First-principles data

Q: What does PBEsol give for LaVO2N (P212121)?
A: The formation energy per atom is -2.5 eV per atom.

Task: estimate the r²SCAN result for YCo5 (Cmmm).
Answer: largest atomic magnetic moment 1.89 μ_B, saturation magnetic polarisation Js 1.12 T, absolute value of the spin polarization at EF 65 % and ferromagnetic stabilization energy relative to the lowest competing magnetic order 85 meV per magnetic atom
As measured, YCo5 (P6/mmm) has a saturation magnetisation of 1.11 T (298 K). As measured, YCo5 (CaCu5 type, P6/mmm) has an ordered moment of 1.74 μB (for Co, neutron diffraction).

Task: estimate the r²SCAN result for Cu3SbSe3 (R-3).
Answer: magnetic moment per atom 0.0 μ_B/atom

Q: What does r²SCAN give for Ca2ZnP2 (Cmc21)?
A: The volume is 22 Å^3/atom.

Q: What does r²SCAN give for La2Mn2Br (P63/mmc)?
A: The magnetic moment per atom is 0.0 μ_B/atom.

Q: What does vdW-DF-cx give for NbHSe2 (P63/mmc)?
A: The computed difference between the minimum direct gap and the fundamental band gap of the freestanding monolayer is 0.40 eV, the monolayer ionization potential is 6.13 eV, the ΔE_vac across an isolated layer is 0.00 eV, the computed bandgap difference ΔEg (isolated layer minus bulk crystal) is 0.85 eV and the areal magnetization of an isolated monolayer is 0 μB per nm².

Q: What does r²SCAN+U give for KCrMoF7 (Cm)?
A: The volume is 14 Å^3/atom.

Task: estimate the r²SCAN+rVV10 result for Cs4CdBi2 (R-3m).
Answer: volume 56 Å^3/atom

Q: What does r²SCAN+U+rVV10 give for NaMn2O3(OH) (P-1)?
A: The computed smallest direct gap is 1.87 eV.

Q: What does HSE06 give for FeOCl (Pmmn)?
A: The computed Eg is 3.2 eV.
As measured, it has a band gap of 1.9 eV.

Q: What does HSE06 give for Tl2TiBr6 (P21/c)?
A: The computed Eg is 2.3 eV.

Task: estimate the HSE06 result for Rb2BiInF6 (C2/m).
Answer: computed Eg 1.9 eV